Crystal	Symmetry	Theory	Result
Ti<sub>2</sub>NiO<sub>5</sub>	C2/c, monoclinic	r²SCAN+U	rms displacement of Ni along the a axis at 298 K 0.071 Å; √⟨u_b²⟩ of Ni at 298 K 0.060 Å; rms displacement of Ni along c at 298 K 0.067 Å; rms displacement of Ti along the a axis at 298 K 0.061 Å; √⟨u_b²⟩ of Ti at 298 K 0.067 Å; rms displacement of Ti along c at 298 K 0.066 Å
thallium tetrachloroaurate	C2/c, monoclinic	r²SCAN+rVV10	rms displacement of Cl along the a axis at 298 K 0.192 Å; √⟨u_b²⟩ of Cl at 298 K 0.170 Å; rms displacement of Cl along c at 298 K 0.174 Å
InY<sub>3</sub>O<sub>6</sub>	Cmc2<sub>1</sub>, orthorhombic	r²SCAN	rms displacement of O along the a axis at 298 K 0.084 Å; √⟨u_b²⟩ of O at 298 K 0.081 Å; rms displacement of O along c at 298 K 0.078 Å
NbCoLaCaO<sub>6</sub>	Pc, monoclinic	r²SCAN+U	rms displacement of O along the a axis at 298 K 0.084 Å; √⟨u_b²⟩ of O at 298 K 0.086 Å; rms displacement of O along c at 298 K 0.085 Å